With CAM-B3LYP, we obtain for Li2NaInCl6 [R3, No. 146] a theoretical E_g (direct) of 8.117 eV.
With DFT (r2SCAN), we obtain for Ba3MgTa2O9 [P-3m1] a theoretical E_g (direct) of 4.066 eV.